DFT results

| Crystal | Space group | Case | Theory | Remark | Result | experimental value |
|---|---|---|---|---|---|---|
| Ni2 Rh1 Sc1 | P4/mmm | - | r2SCAN | - | density 8.271 g/cm³; mean distance to the nearest neighbour 2.631 Å; lattice constant a 3.720 Å; lattice constant c 3.848 Å; mean distance from the Ni site to its 12 nearest neighbours 2.661 Å | - |
| Cd4 S1 Te4 Zn1 | R3m | - | HSE06 | - | lowest optical phonon at the zone centre (negative if imaginary) 23.20 cm⁻¹ | - |
| Sc3In3GaN7 | R3m | +1% biaxial strain in the (0001) plane | r2SCAN | - | static dielectric constant 64 | - |
| C38-type MnAlGe | - | - | HSE06 | - | density of states within about 0.4 eV of the Fermi level 0.298 states/eV per atom; spin polarisation near the Fermi level -18.45 %; largest spin moment on one atom 3.848 μB | ordered moment 1.7 μB (Cu2Sb type, for Mn, M(I) site) |
| ordered InCl₀.₄Br₀.₆ | C2/m | - | r2SCAN | - | volume 35 Å³/atom | - |
| Cu2 Ga1 Ir1 | P4/mmm | - | HSE06 | - | density of states within about 0.2 eV of the Fermi level 0.184 states/eV per atom; mean Fermi velocity 8.958 10⁵ m/s; shear modulus (Hill average) 79.68 GPa; Young's modulus (Hill average) 209.3 GPa; elastic constant C11 265.2 GPa; elastic constant C12 184.1 GPa | - |
| Pd1 Sr1 Te1 | F4̄3m | - | MS2 | doubtful: it includes the strain energy of another functional's geometry | formation energy -1.0 eV/atom | - |
| Mg1 Rb1 Sb1 | P4/nmm | external pressure of 1.5 GPa | PBEsol | doubtful | mean electronic relative permittivity 7.642; long-wavelength refractive index (mean over directions) 2.764 | - |
| Ca3 N2 | P6₃/mmc | - | r²SCAN50 | - | calculated smallest direct gap 4.830 eV | Ca3 N2 (α, anti-bixbyite, Ia-3): band gap 1.55 eV |
| Au8 Ni1 Pt1 | P4/m | - | WC | doubtful: it includes the strain energy of another functional's geometry | energy of mixing from PtAu4 and NiAu4 in the I4/m structure -1.493 meV/atom | - |
| ZnGePSb | Cc | - | PBEsol | - | bulk modulus 66 GPa | - |
| CsK3Ag2Sb2 | Pm | - | PET-OMat-S+D3(BJ) (machine-learned potential) | - | shear modulus (Hill average) 7.33 GPa; Young's modulus (Hill average) 19.35 GPa; highest zone-centre vibration of the computed cell 190.3 cm⁻¹; energy of mixing from K2AgSb and Cs2AgSb in the Cmcm structure 14.66 meV/atom; Poisson's ratio (Hill average) 0.320; longitudinal speed of sound in a polycrystal 2.571 km/s | - |
| Al1 As1 Ga3 P1 Sb2 | Pm | - | r2SCAN | - | density 4.842 g/cm³; mean distance to the nearest neighbour 2.485 Å; lattice constant a 7.174 Å; lattice constant b 4.140 Å; lattice constant c 7.175 Å; β of the conventional cell 109.6 ° | - |
| Cu3 Rb1 S1 Se1 | P3m1 | - | HSE03 | - | volume 28 Å³/atom | - |
| Mn2 S6 Ti1 | P3̄m1 | - | rVV10 | - | net magnetic moment 0.7 μB/atom | - |
| MgCd2S2Se | I-4m2 | +1.6% biaxial strain in the (001) plane | r²SCAN0 | - | calculated smallest direct gap 3.356 eV | - |